DFT results

r²SCAN+rVV10 gives rock-salt tin(II) selenide (started as Pmmn) a modulus of rigidity (Hill average) of 33.23 GPa, a modulus of elasticity (Hill average) of 83.36 GPa, an E − E(Cmcm) of 17.27 meV atom⁻¹, a ν (Hill average) of 0.255, a v_L (polycrystal) of 4.056 km s⁻¹ and a v_t (polycrystal) of 2.328 km s⁻¹. When SnSe (Pnma) is measured, the shear modulus is 9.7 GPa (ultrasonic pulse echo), the Young's modulus is 26.4 GPa (ultrasonic pulse echo), the Poisson's ratio is 0.37 (ultrasonic pulse echo) and the transverse speed of sound is 1250 m/s (ultrasonic pulse echo). When SnSe (α, Pnma) is measured, the longitudinal speed of sound is 2717 m/s. PET-OMat-S (machine-learned potential) gives URuSb2 (P4/nmm) a ΔH_f of -0.30 eV/atom. AM05 predicts that niggliite (PtSn) has a DOS within ~0.2 eV of E_F of 0.370 states/eV per atom, an average Fermi velocity of 9.760 10⁵ m/s, a modulus of rigidity (Hill average) of 40.19 GPa, a modulus of elasticity (Hill average) of 110.3 GPa, a C11 of 172.0 GPa and a C12 of 140.9 GPa. MACE-MPA-0 (machine-learned potential) gives Au2Cu3NiIn2 (Amm2, No. 38) a modulus of rigidity (Hill average) of 26.21 GPa, a modulus of elasticity (Hill average) of 72.73 GPa, a ν (Hill average) of 0.388, a v_L (polycrystal) of 3.538 km s⁻¹, a v_t (polycrystal) of 1.516 km s⁻¹ and a Debye temperature derived from elastic moduli of 202.9 K. DFT-PBEsol predicts that ordered Ba0.5Sr0.5O2 (C2/m, No. 12) has a calculated band-gap energy of 2.67 eV. rev-vdW-DF2 predicts that Sn4Zn4S7Se (P3m1) has a V/N of 26.0 Å³ per atom. WC predicts that Ga2AlNAs2 (P-3m1, No. 164) has a DOS within ~0.2 eV of E_F of 0.351 states/eV per atom. r²SCAN+rVV10 gives NiTe2O6F2 (P-3, No. 147) a ΔH_f of -1.16 eV/atom. MACE-MPA-0 (machine-learned potential) predicts that RbMoBr6 (R-3m) (remark: without LO-TO splitting) has an ω_max(Γ) of 221 cm⁻¹. PBEsol+DMFT gives Hf2VSe4Te2 (C2/m, No. 12) (at 1.5 GPa) a largest persistent d-electron local moment in the paramagnet of 1.765 Bohr magnetons, a maximum instantaneous local moment of a d shell of 2.331 Bohr magnetons and a QP mass enhancement of 2.520. DFT-r2SCAN predicts that PtCo2PdNi4 (Pmmm, No. 47) (-0.5% uniaxial strain along [100]) has a calculated band-gap energy of 0.00 eV. EV93 gives SrAl2O4 (P21/m) (remark: doubtful) a CBM effective mass of 1.24 m_e.